DFT results

According to rev-vdW-DF2, the reaction Rh(acac)(cod)* + O* → Rh(CH3C(O)CHC(CH2)O)(cod)* + OH* on Rh(211) precovered with 7.9 O per nm² (1.78 nm² cell, acac: acetylacetonate, cod: 1,5-cyclooctadiene) (remark: the barrier may be too high, as the path starts above the reactants' lowest state; the layer rearranges into a higher form than its reference, and a lower one may exist) has a stretched C-H bond length in the TS geometry (bond breaking) of 1.48 Å, a forming H-O bond distance at the TS of 1.16 Å, a TS imaginary mode frequency with a frozen slab (absolute value) of 896 cm⁻¹, a Bader charge on the adsorbate in the transition state (net) of -0.30 e and an E_ZPE(TS) − E_ZPE(IS) of -0.17 eV.
At the rev-vdW-DF2 level, CH₃* dissociation to CH₂* and H* on Mo/Si-terminated t-MoSi₂(110) shows a stretched C-H bond length in the TS geometry (bond breaking) of 1.72 Å, a TS imaginary mode frequency with a frozen slab (absolute value) of 789 cm⁻¹, a Bader charge on the adsorbate in the transition state (net) of -1.00 e and an E_ZPE(TS) − E_ZPE(IS) of -0.12 eV.